crystal  symmetry  case  method  remark  result
c-In2O3  -  Hg replacing In (Hg_In), +1 charge state, on the indium site with 6 oxygen neighbors between 2.13 and 2.23 Å  r2SCAN  such values missed their lab check, which had only other elements  average change in indium 3d binding energy from its perfect-crystal value for 2 atoms 3.4 Å from the defect center (initial-state approximation) 0.52 eV; average change in indium 3d binding energy from its perfect-crystal value for 4 atoms 3.5 Å from the defect center (initial-state approximation) 0.25 eV; average change in indium 3d binding energy from its perfect-crystal value for 3 atoms 3.8 Å from the defect center (initial-state approximation) 0.43 eV
CuAu-I ordered InGaAs2  P-4m2  Zn on Ga's site, In and Ga in alternate (001) planes (the real alloy is mostly random), charge -1  r2SCAN  such values missed their lab check, which had only other elements; one k-point can split like atoms by about 0.3 eV  average change in indium 3d binding energy from its perfect-crystal value for 6 atoms 4.1 Å from the defect center (initial-state approximation) -0.26 eV; average change in gallium 2p binding energy from its perfect-crystal value for 3 atoms 4.1 Å from the defect center (initial-state approximation) -0.28 eV; ΔEB(Ga 2p) w.r.t. perfect bulk (initial-state approx., 1 atom, 4.2 Å from defect center) -0.28 eV; ΔEB(In 3d) w.r.t. perfect bulk (initial-state approx., 1 atom, 4.2 Å from defect center) -0.26 eV